First-principles data

[r2SCAN] amorphous InGaZnO4, O atom (bonded to 2 In, 1 Ga and 1 Zn; 2.49 Å from the defect) at interstitial H (charge +1; as a hydroxyl; nearest metals Ga at 2.5 Å, In at 2.6 Å, In at 2.8 Å, Zn at 2.8 Å and Ga at 2.8 Å) (remark: such values missed their lab check; a learned potential made the glass; the sign means little, as η is near 1): quadrupole coupling C_Q of ¹⁷O = 2.95 MHz, field-gradient asymmetry η = 0.91